* rhombohedral MgYPd4Sn2 (R-3m, #166), (10-10) surface, 4.0 Å film: DFT-PBEsol surface energy per unit area 1.26 J m⁻²
* tetragonal W2IrRh (I4/mmm, #139), (1 0 0) surface, 3.9 Å film: rMS-RPBEl (remark: doubtful: it includes the strain energy of another functional's geometry) surface energy per unit area 3.24 J m⁻²
* tetragonal Mg2Sn5 (P4/mbm, #127), (1 0 0) surface, 5.2 Å film: WC (remark: doubtful: it includes the strain energy of another functional's geometry) surface energy per unit area 0.63 J m⁻²
* trigonal Al4PAs3 (P3m1, #156), (11-20) surface, 9.9 Å film: DFT (LDA) (remark: doubtful: it includes the strain energy of another functional's geometry) surface energy per unit area 0.89 J m⁻²
* tetragonal Ti2Ge (I4/mmm, #139), (0 0 1) surface, 7.1 Å film: DFT-PBEsol surface energy per unit area 1.79 J m⁻²
* tetragonal SrZn2As2 (I4/mmm, #139), (1 0 1) surface, 11.5 Å film: PET-OMAD-S (machine-learned potential) surface energy per unit area 0.60 J m⁻²
* orthorhombic Pd2B (Pnnm, #58), (0 1 0) surface, 5.1 Å film: DFT-PBEsol surface energy per unit area 1.91 J m⁻²
* V4AuCuC2 (P-6m2), (11-20) surface, 4.3 Å film: DFT-r2SCAN surface energy per unit area 2.50 J m⁻²
* orthorhombic AgNO3 (P21212, #18), (0 0 1) surface, 10.2 Å film: PET-OMAD-S (machine-learned potential) surface energy per unit area 0.20 J m⁻²
* monoclinic SrCuMnTe3 (P21/m, #11), (0 1 0) surface, 6.2 Å film: DFT-PBEsol surface energy per unit area 0.46 J m⁻²
* tetragonal Cu2ZrF8 (I422, #97), (1 0 1) surface, 9.4 Å film: r2SCAN+D3(BJ)-ATM surface energy per unit area 0.59 J m⁻²
* monoclinic V2Se3 (P21/m, #11), (0 1 0) surface, 11.4 Å film: DFT-r2SCAN surface energy per unit area 0.67 J m⁻²
* orthorhombic Zr6Ru5Pd (Immm, #71), (0 0 1) surface, 20.7 Å film: WC (remark: doubtful: it includes the strain energy of another functional's geometry) surface energy per unit area 2.15 J m⁻²
* tetragonal CaLaZn (I4mm, #107), (1 0 0) surface, 3.6 Å film: DFT-PBEsol surface energy per unit area 0.95 J m⁻²
* monoclinic Ag2HgGeS3Te (Cm, #8), (0 1 0) surface, 12.0 Å film: DFT-HSE06 surface energy per unit area 0.21 J m⁻²
* tetragonal CaZr4Zn5 (P4/mmm, #123), (1 0 1) surface, 9.9 Å film: DFT-PBEsol surface energy per unit area 1.74 J m⁻²